compound; space group; case; method; remark; result; lab value
AuPd2Ba; R-3m; (11-20) surface, 11.6-Å-thick slab; LDA; -; work function 3.8 eV; -
CdP2; Pna21; Fe substituting for Cd, 25% Fe; TASK; -; "net magnetic moment of the simulation cell (spin only) 4 μB; largest local spin magnetic moment μ_spin 3.405 μB"; -
CuPd2Hf; -; (100) surface slab, thickness ≈ 8 Å, indexed as {110} in the underlying tetragonal cell, Li substituted for the outermost Cu; vdW-DF3-opt2; -; density of electronic states g(E) within roughly 0.2 eV on either side of the Fermi level 0.806 states/eV per atom; -
ordered Ga0.75Al0.25P0.75Sb0.25; Amm2; neutral Ga-on-Al antisite (GaAl), supercell size: 32 atoms; HSE06; -; "calculated widest band gap in the vicinity of the Fermi level 0.833 eV; calculated energy separation between the highest filled and lowest empty states 0.833 eV"; -
ScSbTe; I4/mmm; -; r²SCAN; -; "cell parameter a 4.171 Å; lattice parameter c 17.79 Å"; -
Cd2SnO4 (dicadmium stannate); Pbam; substitutional Al on the Sn site (AlSn), 1 of 4 replaced; r²SCAN; -; substitution energy -1.0 eV; -
ordered ZrSiTe0.5Se0.5; P4mm; substitutional Ge on the Si site (GeSi), 1 of 8 replaced; r2SCAN+rVV10; -; substitution energy 0.1 eV; -
SnSr4S5; I4/m; -; SCAN; doubtful: it includes the strain energy of another functional's geometry; formation energy from the elements -2.0 eV/atom; -
YPt2Al; R-3m; -; r²SCAN; -; "cell parameter a 4.328 Å; lattice parameter c 14.10 Å; ρ 11.02 g cm⁻³; average distance from each atom to its closest neighbor 2.686 Å; shortest nearest-neighbor distance 2.582 Å"; -
tetragonal NaBTiO₄; No. 82; zinc-on-boron substitution, 1 in 5; HSE06; doubtful: it includes the strain energy of another functional's geometry; substitution energy 6.0 eV; -
CoFe3Nb2; R-3m; substitutional Ni on the Fe site (NiFe), 1 of 12 replaced; PBEsol; -; substitution energy 0.0 eV; -
Li2RbF3; Immm; (100) surface, 5.8-Å-thick slab; SevenNet-l3i5 (machine-learned potential); -; γ_surf 0.4 J/m²; -
L12 Cu3Pt; -; substitutional As on the Cu site (AsCu), 1 of 24 replaced; r2SCAN+SOC; -; density of electronic states g(E) within roughly 0.4 eV on either side of the Fermi level 0.336 states/eV per atom; -
Al3NiMn2; P4/mmm; -; HSE06; -; magnetization M 1.1 μB per atom; -
CuIrBa2O6; I4/m; -; MACE-MPA-0 (machine-learned potential); -; cell volume per atom 14 Å3/atom; -
ordered CsHgBrI1.5Cl0.5; Pm; -; LDA; doubtful: it includes the strain energy of another functional's geometry; formation energy from the elements -1.2 eV/atom; -
ordered Sc0.5In0.5N; Pmc21; -; PBEsol; -; static dielectric constant κ 13; -
LuFrS2; P63/mmc; (11-20) surface, 4.0-Å-thick slab; PBEsol; -; EA 2.2 eV; -
B2 RuAl; Pm-3m; -; LDA; -; density of electronic states g(E) within roughly 0.4 eV on either side of the Fermi level 0.754 states/eV per atom; -
titanium(IV) oxide(B); -; -; PBEsol; -; formation energy from the elements -3.2 eV/atom; TiO2 (phase not stated): formation enthalpy = -944.7 kJ/mol (298 K)
ordered Mg0.4Cd0.6S0.8Se0.2; Imm2; -; HLE16; -; calculated E_gap 2.9 eV; -
GaFeMn6N2; Fm-3m; neutral Ga-on-Fe antisite (GaFe), supercell size: 40 atoms; r²SCAN; -; "density of electronic states g(E) within roughly 0.4 eV on either side of the Fermi level 0.451 states/eV per atom; spin polarization around the Fermi energy -32.38 %; net magnetic moment of the simulation cell (spin only) 87.26 μB; largest local spin magnetic moment μ_spin 3.152 μB"; -
CuZn2WO6; P1; neutral O vacancy (site 5 of 6), 30-atom cell, from the pure elements; PBEsol; -; formation energy 2.7 eV; -
CrTiC2; P63/mmc; -; PBEsol; -; density of electronic states g(E) within roughly 0.4 eV on either side of the Fermi level 0.223 states/eV per atom; -